Simulation summary

4H-carborundum, potassium on the silicon site (K_Si), 4H polytype, quasi-cubic (k) Si site, charge +1, 2 unpaired electrons, no free-carrier scattering, 1e20 defects/cm³
functional: PBEsol (partly with r²SCAN force constants) + T-matrix and Boltzmann transport
remark: the same calculation in r2SCAN missed its lab check on dopants that give free carriers; the defect's scattering is probably a little low; leaves out scattering by the defect's spin or reorientation; from a small supercell, whose images affect the defect strongly
mean inverse phonon lifetime at 2 THz from defect-induced force-constant changes alone: 3.4 ns⁻¹
mean inverse phonon lifetime at 3 THz from defect-induced force-constant changes alone: 61 ns⁻¹
mean inverse phonon lifetime at 4 THz from defect-induced force-constant changes alone: 180 ns⁻¹
mean inverse phonon lifetime at 6 THz from defect-induced force-constant changes alone: 160 ns⁻¹
mean inverse phonon lifetime at 8 THz from defect-induced force-constant changes alone: 160 ns⁻¹
mean inverse phonon lifetime at 12 THz from defect-induced force-constant changes alone: 110 ns⁻¹